Calculated properties

We ran HSE06 ΔSCF on r2SCAN geometries on a Zn atom (neighbours O at 1.84, 1.90 and 2.02 Å; nearest metal Zn at 2.88 Å; 2.37 Å from the defect) at an O vacancy (charge +2; the missing O was bonded to 1 In, 1 Ga and 1 Zn; nearest metals Zn at 2.4 Å, In at 2.5 Å, Ga at 2.7 Å, Zn at 3.0 Å and In at 3.2 Å) in amorphous InGaZnO4 of low density (5.53 g/cm³) (remark: not checked against measurements; a learned potential made the glass; without the cell's charged background, about 0.2 eV higher per unit of positive charge) and found that its core-level Zn 2p binding-energy shift (relative to its element's mean in the defect-free film) is 1.19 eV.